DFT results

Al2Ga5InS8 in P3m1, on the lattice of InGa5Al2Se8 by PBE+D3(BJ) => average nearest-neighbor distance ⟨d_NN⟩ 2.417 angstrom, mean distance d_avg of the 3 nearest atoms from the S site 2.417 angstrom
Y3LuO6 in R3, on the lattice of Y3ScO6 by DFT-PBE => average nearest-neighbor distance ⟨d_NN⟩ 2.191 angstrom, mean distance d_avg of the 6 nearest atoms from the Lu site 2.235 angstrom
GeBi2SeTe3, sheet by DFT-PBEsol => average nearest-neighbor distance ⟨d_NN⟩ 2.966 angstrom, z_max − z_min of the atomic positions 10.83 angstrom, cell length a 4.203 angstrom, mean distance d_avg of the 6 nearest atoms from the Bi site 3.045 angstrom
Mg2GeSiN4 in Pc, +4.5% shear strain between [100] and [010] by DFT (r2SCAN) => average nearest-neighbor distance ⟨d_NN⟩ 1.838 angstrom, shortest center-to-vertex distance in the Ge coordination polyhedron 1.838 angstrom, first-shell Ge bond distance (max.) 1.878 angstrom
NbS2 in P-3m1, +3% biaxial strain in the (0001) plane, other dimensions held by PBE+D3(BJ) => average nearest-neighbor distance ⟨d_NN⟩ 2.486 angstrom, shortest center-to-vertex distance in the Nb coordination polyhedron 2.486 angstrom, first-shell Nb bond distance (max.) 2.486 angstrom
Ta2ZrCaO8 in C2, -1.5% biaxial strain in the (100) plane, other dimensions held by DFT-PBEsol => average nearest-neighbor distance ⟨d_NN⟩ 1.952 angstrom, shortest center-to-vertex distance in the Zr coordination polyhedron 2.132 angstrom, first-shell Zr bond distance (max.) 2.340 angstrom
CrBe12 in I4/mmm, on the lattice of Be12Ta by DFT-PBEsol => average nearest-neighbor distance ⟨d_NN⟩ 2.173 angstrom, mean distance d_avg of the 20 nearest atoms from the Cr site 2.656 angstrom
CdMgSSe in R3m, on the lattice of MgPbSSe by DFT-PBE => average nearest-neighbor distance ⟨d_NN⟩ 2.724 angstrom, mean distance d_avg of the 6 nearest atoms from the Cd site 2.933 angstrom
BaO2 in I4_1/amd by DFT-PBEsol (remark: doubtful) => average nearest-neighbor distance ⟨d_NN⟩ 2.379 angstrom, unit-cell parameter c 14.18 angstrom, smallest separation between any barium atom and another atom 2.379 angstrom
MoWNb2S8 in Pmm2, +3% biaxial strain in the (010) plane, other dimensions held by r²SCAN+rVV10 => average nearest-neighbor distance ⟨d_NN⟩ 2.462 angstrom, shortest center-to-vertex distance in the Mo coordination polyhedron 2.453 angstrom, first-shell Mo bond distance (max.) 2.467 angstrom
LaScMn2O6 in P-3m1, on the lattice of LuScMn2O6 by DFT-PBEsol => average nearest-neighbor distance ⟨d_NN⟩ 1.928 angstrom, mean distance d_avg of the 6 nearest atoms from the La site 2.288 angstrom
InAg5PO6 in P312, on the lattice of Ag5InAsO6 by DFT-PBEsol => average nearest-neighbor distance ⟨d_NN⟩ 2.013 angstrom, mean distance d_avg of the 6 nearest atoms from the P site 1.775 angstrom